Computed values

r²SCAN predicts that Co interstitial in a-La<sub>2</sub>O<sub>3</sub> (charge +1 e, most stable site in each amorphous cell, cell-averaged) (remark: this method missed its lab check; a learned potential made the glass) has a separation of the cobalt atom from its closest neighbor of 1.77 Å.